First-principles data

[r2SCAN+D4] cinnabar-type mercury telluride: formation energy = -0.16 eV/atom [measured: HgTe (F-43m): formation enthalpy = -7.6 kcal/mol (298 K)]